{"formula": "monoclinic HfO2", "sg": "P2_1/c", "case": "Ba-H pair (Ba(Hf)–H(i)), -3 charge state, on the oxygen site with 3 hafnium neighbors between 2.04 and 2.14 Å", "xc": "r2SCAN", "remark": "such values missed their lab check", "initial-state O 1s binding-energy shift from the perfect crystal (one atom 3.1 Å from the defect's centre) [eV]": -0.92, "initial-state O 1s binding-energy shift from the perfect crystal (one atom 3.2 Å from the defect's centre) [eV]": -0.89, "initial-state O 1s binding-energy shift from the perfect crystal (one atom 3.3 Å from the defect's centre) [eV]": -0.79, "initial-state O 1s binding-energy shift from the perfect crystal (one atom 3.4 Å from the defect's centre) [eV]": -0.68, "initial-state O 1s binding-energy shift from the perfect crystal (one atom 3.6 Å from the defect's centre) [eV]": -0.49, "initial-state O 1s binding-energy shift from the perfect crystal (mean over 2 atoms 4.0 Å from the defect's centre) [eV]": -0.98}
{"formula": "amorphous In-Ga-Zn oxide (In:Ga:Zn = 3:1:1)", "case": "O atom (bonded to 1 In and 2 Ga; to 2 In and 2 Ga without the defect; 3.61 Å from the defect) at an O vacancy (charge +2; the missing O was bonded to 2 In and 2 Zn; nearest metals Zn at 2.2 Å, In at 2.5 Å, Zn at 2.6 Å, In at 2.7 Å and Zn at 3.6 Å)", "xc": "HSE06 on r2SCAN geometries", "remark": "such values missed their lab check; a learned potential made the glass", "quadrupole coupling C_Q of ¹⁷O [MHz]": 5.06}
{"formula": "a-Al2O3/a-InGaZnO4 stack", "case": "In atom (bonded to 5 O at 2.15 to 2.32 Å and 1 N at 2.27 Å; bonded to the added N; 1.1 Å into the amorphous InGaZnO4 from the interface) at an O vacancy with added N (charge +1; 0.1 Å into the amorphous InGaZnO4 from the interface) in a stack", "xc": "r2SCAN ΔSCF on HSE06 geometries", "remark": "atoms' shifts narrowly missed their lab check; one small model of the interface; includes a wider rearrangement of the stack", "core-level In 3d binding-energy shift (relative to the same atom without the defect) [eV]": 0.14}
{"formula": "α-quartz SiO2", "sg": "P3_221", "case": "P-S pair (P(Si)–S(O)), energetically preferred configuration in each charge state", "xc": "DD-r2SCAN", "remark": "not checked against measurements", "relaxation volume (charge +1, Fermi level at the valence band top) [Å³]": 8.8, "relaxation volume (charge +1, Fermi level at the conduction band bottom) [Å³]": 29.5, "slope of the formation energy with tensile biaxial strain in the (001) plane (charge +1, Fermi level at the valence band top) [meV/%]": -35, "slope of the formation energy with tensile strain under uniaxial stress along [100] (charge +1, Fermi level at the valence band top, minimum over orientations) [meV/%]": -37, "slope of the formation energy with tensile strain under uniaxial stress along [100] (charge +1, Fermi level at the valence band top, maximum over orientations) [meV/%]": 15}
{"formula": "interstitial H near the interface of SiO2 on relaxed Si0.5Ge0.5(001)", "case": "Si0.5Ge0.5, 0.3 Å from interface 1, bonding to Si: 2 at charge +1, 1 at charge -1", "xc": "HSE06", "remark": "one site in one model; a metastable level; this method missed its lab check; includes rebonding", "mass-weighted displacement ΔQ between the charge states (0/-1) [amu^½ Å]": 8.1}
{"formula": "reaction Ru(cod)(CO)3* + O* → Ru(cod)(CO)2* + CO2* on Ru(0001) precovered with 7.5 O per nm²", "case": "1.59 nm² cell, cod: 1,5-cyclooctadiene", "xc": "harmonic transition-state theory on rev-vdW-DF2", "remark": "this method missed its lab check on clean surfaces' barriers; a ligand is bound by another atom than usual; the barrier may be too low, as DFT didn't follow the whole path; DFT didn't follow the whole path; may be too fast, as any rise to the separated fragments isn't counted", "log10 of the forward rate constant in s⁻¹ (200 °C, per site at unit coverages)": -6.9, "log10 of the forward rate constant in s⁻¹ (300 °C, per site at unit coverages)": -3.2, "log10 of the forward rate constant in s⁻¹ (400 °C, per site at unit coverages)": -0.7}
{"formula": "clean GaP(001)-2×4 with heterodimers", "case": "reaction H2S(g) → SH* + H* (dissociative adsorption; SH goes to the Ga atom and H to the P atom) at the two atoms of one dimer (bare Ga and bare P), computational cell spanning 2.36 nm^2", "xc": "r2SCAN+rVV10", "S-Ga distance at the transition state (a bond that the reaction forms) [Å]": 2.46, "H-P distance at the transition state (a bond that the reaction forms) [Å]": 1.76, "S-H distance at the transition state (a bond that the reaction breaks) [Å]": 1.64, "lower bound on the transition state's imaginary frequency [cm-1]": 753}
{"formula": "Mo2C", "sg": "Pbcn", "case": "dissolved Cr, rich limits set by the pure elements or spontaneous vacancies, ignoring other compounds", "xc": "r2SCAN", "remark": "this method missed its lab check", "equilibrium activation energy of diffusion by Mo vacancies, from its most stable site (Mo-rich) [eV]": 4.98, "equilibrium activation energy of diffusion by Mo vacancies, from its most stable site (C-rich) [eV]": 4.73}
{"formula": "alpha-Al2O3", "sg": "R-3c", "case": "Cl-F pair (Cl(O)–F(O)), charge -1, spin 1/2, about C1 symmetry, nucleus: O with 3 Al at 1.76 to 1.85 Å, 2.6 Å from the atom with the most spin", "xc": "HSE06", "remark": "this charge is never the stable one", "principal ¹⁷O hyperfine value (smallest in size) [MHz]": -53.7, "principal ¹⁷O hyperfine value (middle in size) [MHz]": -53.8, "principal ¹⁷O hyperfine value (largest in size) [MHz]": -73.3, "core-polarization part of the isotropic ¹⁷O hyperfine coupling [MHz]": 4.32}
{"formula": "interstitial P in the Ir(100) subsurface", "case": "1.7 P/nm², most stable site at a depth of 2.15–4.3 Å", "xc": "rev-vdW-DF2", "remark": "this method missed its lab check on pure metals; the real surface reconstructs, unlike this one; a host atom moved far off its site; reference state: not fully relaxed", "energy relative to P on the surface [eV]": 4.71}
{"formula": "amorphous In-Ga-Zn oxide (In:Ga:Zn = 1:3:6)", "case": "O atom (bonded to 1 In and 3 Zn at 1.95 to 2.16 Å), defect-free, quenched sample 5", "xc": "r2SCAN with semicore states", "remark": "such values missed their lab check; a learned potential made the glass", "quadrupole coupling C_Q of ¹⁷O [MHz]": 2.07}
{"formula": "acidic Nb–O hydrolysis (cluster: NbO(OH)2-ONbO(OH)2, model for: Nb2O5, etchant: aq. H3O⁺)", "case": "hydrolytic pathway, 1 M etchant, 3 added explicit waters", "xc": "r2SCAN-D4/SMD//B3LYP-D4", "remark": "this method missed its lab check; includes the metal's uptake of water; the metal may hold too few waters; forms with a further bridge, which can be much lower, were left out", "Gibbs energy of the reactant complex relative to the separated reactants (25 °C) [kJ/mol]": -20.7, "Gibbs energy of the transition state relative to the separated reactants (Nb-O breaks, 25 °C) [kJ/mol]": 7.9, "Gibbs energy of the product complex relative to the separated reactants (25 °C) [kJ/mol]": 0.0}
{"formula": "a single Cl adatom on bare Si(100), with buckled dimers (p(2×2))", "xc": "transition-state theory on r2SCAN+rVV10", "remark": "this method missed its lab check on barriers", "rate per path of hopping in the second easiest direction (25 °C) [s⁻¹]": 3.6e-12, "rate per path of hopping in the second easiest direction (100 °C) [s⁻¹]": 2.5e-07, "rate per path of hopping in the second easiest direction (250 °C) [s⁻¹]": 0.083, "rate per path of hopping in the second easiest direction (400 °C) [s⁻¹]": 96}
{"formula": "amorphous In-Ga-Zn-O (In:Ga:Zn = 1:3:2)", "case": "O atom (bonded to 1 In and 2 Zn; to 1 In, 1 Ga and 1 Zn without the defect; 2.55 Å from the defect) at an O vacancy (charge +2; the missing O was bonded to 1 In, 1 Ga and 2 Zn; nearest metals Ga at 2.0 Å, Zn at 2.1 Å, Zn at 2.5 Å, In at 2.7 Å and Ga at 3.5 Å)", "xc": "LAK on r2SCAN geometries", "remark": "such values missed their lab check; a learned potential made the glass; includes a lasting rearrangement of the glass; the sign means little, as η is near 1", "quadrupole coupling C_Q of ¹⁷O [MHz]": 0.99}
{"formula": "SiH2Cl2 adsorbed on bare monoclinic WO3(001)", "case": "coverage 0.92 per nm², reacted: split into SiHCl2 (on O) and OH (with O from the surface, unbound), 1 Si-H bond opened", "xc": "rev-vdW-DF2//r2SCAN+rVV10", "remark": "not checked against measurements; other products may be lower", "reactive adsorption energy from the gas (negative if exothermic) [eV]": -1.78}
{"formula": "Rh", "sg": "Fm-3m", "case": "(111) cleavage through a layer of substitutional Ni on Rh sites, Ni in the uncleaved crystal, Ni areal density 4.0 nm⁻², i.e. 1 per 4 primitive 2D cells, uncharged cell, interlayer spacing 2.19 Å at the cut", "xc": "r2SCAN", "remark": "r2SCAN probably overstates the clean faces' magnetism", "Bader charge of Ni [e]": 0.30, "shortest Ni-Rh distance [Å]": 2.663, "magnetic moment of Ni [μB]": 1.11, "expansion normal to the sheet [Å]": -0.02}